* CaRhO₆Cl (space group P312): rMGGAC reciprocal of the direction-averaged inverse hole effective mass 2.276 m₀
* Pt₇Ni (space group Fm-3m): hybrid DFT (HSE06) (remark: without LO-TO splitting) highest-frequency Γ mode without LO–TO splitting 207 1/cm
* BaPbLu₄O₈ (space group Amm2): r2SCAN+rVV10 formation enthalpy -3.34 eV atom⁻¹
* VPt₂Ni₂ (space group C2/m): DFT (r2SCAN) (remark: without LO-TO splitting) highest-frequency Γ mode without LO–TO splitting 242 1/cm
* CdSn₂Se₂Te (space group P3m1): DFT (PBEsol) density of states within about 0.2 eV of the Fermi energy 0.059 states/eV per atom
* T′-lanthanum cuprate (space group I4/mmm): hybrid DFT (HSE06) density of states within about 0.2 eV of the Fermi energy 0.084 states/eV per atom
* ordered PtSe₀.₂₅S₀.₇₅ (space group I-42m): PET-OMAD-S (machine-learned potential) formation enthalpy -0.40 eV atom⁻¹
* MgHgTe2 (space group R3m): DFT (r2SCAN) atomic volume 34.6 Å³ per atom
* Sc₂BiSbO₈ (space group Immm): DFT (r2SCAN) atomic volume 12.3 Å³ per atom
* KSrHgAs (space group F-43m): DFT (PBEsol) bulk modulus K 32 GPa
* rhombohedral barium bismuthate, +1.5% (11-20) biaxial strain: DFT (PBEsol) (remark: doubtful: the cells may differ in a second way, such as a distortion that only some of them made, so their differences needn't come from the stated change) frequency of the lowest Γ-point optical mode (negative values denote imaginary frequencies) 52.29 1/cm
* MgSn₈ (space group I4/mmm), fixed MgIn₈ cell: PET-OMat-S (machine-learned potential) (remark: without LO-TO splitting) highest-frequency Γ mode without LO–TO splitting 160 1/cm
* NaLiAg₂HfS₄ (space group P-42m): r2SCAN+D3(BJ) atomic volume 24.1 Å³ per atom
* magnesium indium sulfide (space group I-4): DFT (PBEsol) reciprocal of the direction-averaged inverse hole effective mass 0.504 m₀, G_H 15.53 GPa, VRH Young's modulus 39.67 GPa, elastic stiffness c11 38.35 GPa, elastic stiffness c12 23.89 GPa, elastic stiffness c13 24.68 GPa
* TaB (space group Cmcm), +1.6% biaxial strain in the (001) plane: rSCAN density of states within about 0.2 eV of the Fermi energy 0.218 states/eV per atom, ⟨v_F⟩ 6.465 10⁵ m/s
* Ba₃SrAg₄S₆ (space group Cm): PET-OMAD-S (machine-learned potential) frequency of the lowest Γ-point optical mode (negative values denote imaginary frequencies) 41.82 1/cm
* Au₂AgCu (space group P4/mmm): hybrid DFT (HSE06) density of states within about 0.2 eV of the Fermi energy 0.234 states/eV per atom, ⟨v_F⟩ 13.16 10⁵ m/s
* LiBaP (space group P6₃/mmc): PET-MAD-S 1.6 (machine-learned potential) orientation-averaged phonon thermal conductivity at 300 K 3.627 W m-1 K-1, phonon thermal conductivity κ_ph in the plane normal to c at 300 K 3.530 W m-1 K-1, κ_L,c(300 K) 3.821 W m-1 K-1, directionally averaged lattice thermal conductivity at 300 K without isotope scattering 3.651 W m-1 K-1
* Sr₂BiCl (space group R-3m): BEEF-vdW bulk modulus K 20 GPa
* Rh4TiAl5 (space group P4/mmm): PET-OMat-S (machine-learned potential) (remark: without LO-TO splitting) highest-frequency Γ mode without LO–TO splitting 390 1/cm
* AlHfBi (space group P4/nmm): DFT (PBEsol) (remark: without LO-TO splitting) highest-frequency Γ mode without LO–TO splitting 266 1/cm
* Pd₉InSb₂ (space group P-3m1), +2.25% [0001]/[1-100] shear strain: DFT (r2SCAN) avg. NN distance r_NN 2.813 Å, min. Sb–1NN distance 2.802 Å, distance from antimony to the furthest atom in its first coordination sphere 2.896 Å
* Hf2SnS2Se4 (space group P3m1), +2% uniaxial strain along [11-20]: DD-r2SCANH+SOC computed minimum direct band gap 2.092 eV
* In5GaAs2Sb4 (space group Cm): optB88-vdW atomic volume 33.5 Å³ per atom